Calculated properties

At the HSE06 on r2SCAN geometries level, an In atom (neighbours O at 2.01, 2.06, 2.06 and 2.15 Å; nearest metal Zn at 3.00 Å; 5.1 Å from the defect) at an O vacancy (charge +1; the missing O was bonded to 2 Ga and 2 Zn; nearest metals Ga at 1.7 Å, Ga at 1.9 Å, Zn at 2.5 Å, Zn at 3.3 Å and Zn at 3.7 Å) in amorphous InGaZnO4 of low density (5.24 g/cm³) (remark: not checked against measurements; a learned potential made the glass; this method's Ga and In couplings were 30 to 70% too small in two measured radicals; the isotropic part lacks core polarization; this form is never the stable one in HSE06) shows a Fermi contact term for ¹¹⁵In of 148 MHz, a ¹¹⁵In A-tensor principal value (smallest by absolute value) of 142 MHz, a principal ¹¹⁵In hyperfine coupling constant of intermediate magnitude of 142 MHz and a principal value of A(¹¹⁵In) with the largest magnitude of 160 MHz.
At the HSE06 on r2SCAN geometries level, an In atom (neighbours O at 2.07, 2.11, 2.21, 2.27, 2.35 and 2.58 Å; nearest metal Zn at 3.04 Å; 5.05 Å from the defect) at an O vacancy holding one H (charge 0; as H on metal; the missing O was bonded to 1 In, 1 Ga and 1 Zn; nearest metals Ga at 1.8 Å, Zn at 1.9 Å, In at 2.7 Å, Zn at 3.0 Å and Zn at 3.3 Å) in amorphous phase of In-Ga-Zn-O with 2:1:2 cation stoichiometry (remark: not checked against measurements; a learned potential made the glass; it may ionize in a larger cell; this method's Ga and In couplings were 30 to 70% too small in two measured radicals; the isotropic part lacks core polarization; this form is never the stable one in HSE06) shows a Fermi contact term for ¹¹⁵In of 84.0 MHz, a ¹¹⁵In A-tensor principal value (smallest by absolute value) of 81.0 MHz, a principal ¹¹⁵In hyperfine coupling constant of intermediate magnitude of 81.0 MHz and a principal value of A(¹¹⁵In) with the largest magnitude of 89.0 MHz.
At the HSE06 on r2SCAN geometries level, an In atom (neighbours O at 2.05, 2.24, 2.26, 2.29 and 2.57 Å; nearest metal Ga at 2.90 Å; 1.96 Å from the defect) with the most spin in its sphere at an O vacancy (charge +1; the missing O was bonded to 3 In; nearest metals In at 2.0 Å, In at 2.2 Å, In at 2.8 Å, Ga at 3.3 Å and Ga at 3.9 Å) in amorphous phase of In-Ga-Zn-O with 1:2:1 cation stoichiometry (remark: not checked against measurements; a learned potential made the glass; this method's Ga and In couplings were 30 to 70% too small in two measured radicals; the isotropic part lacks core polarization; this form is never the stable one in HSE06) shows a Fermi contact term for ¹¹⁵In of 3122 MHz, a ¹¹⁵In A-tensor principal value (smallest by absolute value) of 3052 MHz, a principal ¹¹⁵In hyperfine coupling constant of intermediate magnitude of 3059 MHz and a principal value of A(¹¹⁵In) with the largest magnitude of 3257 MHz.
At the DFT-r2SCAN level, an In atom (neighbours O at 2.09, 2.12, 2.20, 2.28 and 2.40 Å; nearest metal Zn at 3.21 Å; 2.24 Å from the defect) at an O vacancy (charge +1; the missing O was bonded to 2 In and 1 Ga; nearest metals Ga at 1.8 Å, In at 2.2 Å, In at 2.2 Å, Ga at 3.3 Å and Ga at 3.5 Å) in amorphous In-Ga-Zn oxide (In:Ga:Zn = 1:1:2) (remark: not checked against measurements; a learned potential made the glass; it may ionize in a larger cell; this method's Ga and In couplings were 30 to 70% too small in two measured radicals; the isotropic part lacks core polarization; this form is never the stable one in HSE06) shows a Fermi contact term for ¹¹⁵In of 887 MHz, a ¹¹⁵In A-tensor principal value (smallest by absolute value) of 858 MHz, a principal ¹¹⁵In hyperfine coupling constant of intermediate magnitude of 863 MHz and a principal value of A(¹¹⁵In) with the largest magnitude of 942 MHz.
According to LAK on r2SCAN geometries, an In atom (neighbours O at 2.07, 2.09, 2.10, 2.14 and 2.39 Å; nearest metal Ga at 3.28 Å; 5.76 Å from the defect) at an O vacancy (charge +1; the missing O was bonded to 2 Ga and 1 Zn; nearest metals Ga at 1.8 Å, Zn at 2.1 Å, Ga at 2.2 Å, Zn at 2.8 Å and Ga at 3.2 Å) in amorphous In-Ga-Zn oxide (In:Ga:Zn = 2:3:1) (remark: not checked against measurements; a learned potential made the glass; it may ionize in a larger cell; the isotropic part lacks core polarization; this form is never the stable one in HSE06) has a Fermi contact term for ¹¹⁵In of 58.5 MHz, a ¹¹⁵In A-tensor principal value (smallest by absolute value) of 57.4 MHz, a principal ¹¹⁵In hyperfine coupling constant of intermediate magnitude of 57.7 MHz and a principal value of A(¹¹⁵In) with the largest magnitude of 60.5 MHz.
According to LAK on r2SCAN geometries, an In atom (neighbours O at 2.06, 2.07, 2.09, 2.15 and 2.19 Å; nearest metal In at 3.08 Å; 4.14 Å from the defect) at an O vacancy holding one H (charge 0; as H on metal; the missing O was bonded to 1 In, 1 Ga and 1 Zn; nearest metals Zn at 2.0 Å, Ga at 2.2 Å, In at 2.2 Å, Ga at 3.0 Å and Zn at 3.5 Å) in amorphous phase of In-Ga-Zn-O with 2:1:1 cation stoichiometry (remark: not checked against measurements; a learned potential made the glass; the structure isn't a minimum in HSE06; it may ionize in a larger cell; the isotropic part lacks core polarization; this form is never the stable one in HSE06) has a Fermi contact term for ¹¹⁵In of 75.2 MHz, a ¹¹⁵In A-tensor principal value (smallest by absolute value) of 72.2 MHz, a principal ¹¹⁵In hyperfine coupling constant of intermediate magnitude of 72.5 MHz and a principal value of A(¹¹⁵In) with the largest magnitude of 80.8 MHz.
According to HSE06 on r2SCAN geometries, an In atom (neighbours O at 2.09, 2.13, 2.15, 2.19, 2.24 and 2.47 Å; nearest metal In at 3.27 Å; 5.08 Å from the defect) at an O vacancy (charge +1; the missing O was bonded to 4 In; nearest metals In at 2.0 Å, In at 2.3 Å, In at 2.4 Å, In at 2.8 Å and In at 4.0 Å) in amorphous In2O3 (remark: not checked against measurements; a learned potential made the glass; it may ionize in a larger cell; this method's Ga and In couplings were 30 to 70% too small in two measured radicals; the isotropic part lacks core polarization; this form is never the stable one in HSE06) has a Fermi contact term for ¹¹⁵In of 105 MHz, a ¹¹⁵In A-tensor principal value (smallest by absolute value) of 99.0 MHz, a principal ¹¹⁵In hyperfine coupling constant of intermediate magnitude of 100 MHz and a principal value of A(¹¹⁵In) with the largest magnitude of 115 MHz.
At the HSE06 on r2SCAN geometries level, an In atom (neighbours O at 2.07, 2.11, 2.20, 2.21, 2.26 and 2.32 Å; nearest metal Ga at 2.94 Å; 3.72 Å from the defect) at an O vacancy (charge +1; the missing O was bonded to 2 Ga and 1 Zn; nearest metals Ga at 1.5 Å, Ga at 1.6 Å, Zn at 3.0 Å, Zn at 3.1 Å and Zn at 3.5 Å) in amorphous phase of In-Ga-Zn-O with 1:3:6 cation stoichiometry (remark: not checked against measurements; a learned potential made the glass; this method's Ga and In couplings were 30 to 70% too small in two measured radicals; the isotropic part lacks core polarization; this form is never the stable one in HSE06) shows a Fermi contact term for ¹¹⁵In of 57.1 MHz, a ¹¹⁵In A-tensor principal value (smallest by absolute value) of 55.4 MHz, a principal ¹¹⁵In hyperfine coupling constant of intermediate magnitude of 55.7 MHz and a principal value of A(¹¹⁵In) with the largest magnitude of 60.3 MHz.
According to LAK on r2SCAN geometries, an In atom (neighbours O at 2.05, 2.13, 2.17 and 2.18 Å; H at 1.84 Å; nearest metal Zn at 3.05 Å; 1.84 Å from the defect) at an O vacancy holding one H (charge 0; as H on metal; the missing O was bonded to 3 In; nearest metals In at 2.0 Å, In at 2.2 Å, In at 2.4 Å, Zn at 3.4 Å and Zn at 3.5 Å) in amorphous phase of In-Ga-Zn-O with 3:1:2 cation stoichiometry (remark: not checked against measurements; a learned potential made the glass; it may ionize in a larger cell; the isotropic part lacks core polarization; this form is never the stable one in HSE06) has a Fermi contact term for ¹¹⁵In of 802 MHz, a ¹¹⁵In A-tensor principal value (smallest by absolute value) of 772 MHz, a principal ¹¹⁵In hyperfine coupling constant of intermediate magnitude of 772 MHz and a principal value of A(¹¹⁵In) with the largest magnitude of 863 MHz.